NaBiV2O8 (space group C2/m) / r2SCAN+U / density: 4.34 g/cm³ / energy above competing phases: 88 meV/atom
CaSi2Se5 (space group Cmce) / DFT-r2SCAN / density: 3.54 g/cm³ / energy above competing phases: 30 meV/atom / cohesive energy: 3.95 eV/atom
KSc4GeAs2Te2 (space group R-3m) / DFT-r2SCAN / density: 4.67 g/cm³ / energy above competing phases: 97 meV/atom / cohesive energy: 4.43 eV/atom / states at Fermi level: 0.23 per eV per atom
K2Ag2PdTe3 (space group P4/nmm) / r2SCAN+rVV10 / density: 5.81 g/cm³ / energy above competing phases: 59 meV/atom / cohesive energy: 3.11 eV/atom / states at Fermi level: 0.31 per eV per atom
MgAl2CS2 (space group P-3m1) / r2SCAN+rVV10 / density: 2.75 g/cm³ / energy above competing phases: 313 meV/atom / cohesive energy: 4.60 eV/atom
Pt4Cu8Be36H (space group P1), without spin polarization / DFT-r2SCAN / density: 6.16 g/cm³ / cohesive energy: 4.16 eV/atom / states at Fermi level: 0.126 per eV per atom
AgCu2TaTe4 (space group P-42m) / DFT-r2SCAN / density: 6.72 g/cm³ / energy above competing phases: -5 meV/atom / cohesive energy: 3.77 eV/atom
Li19Cd10In2Sn8SbS39 (space group P1) / DFT-r2SCAN / density: 3.47 g/cm³ / cohesive energy: 3.38 eV/atom